| formula | space group | theory | net magnetization [μB per atom] |
|---|---|---|---|
| orthorhombic Co3CAs | Cmcm | GGA-PBE | 0.00 |